Computed values

At the GLLB-SC level, dolomite-type BaTi(BO3)2 shows a theoretical GLLB-SC direct–fundamental gap difference of 0.00 eV.
According to GLLB-SC, SrH2 (space group Fm-3m) has a theoretical GLLB-SC direct–fundamental gap difference of 1.70 eV.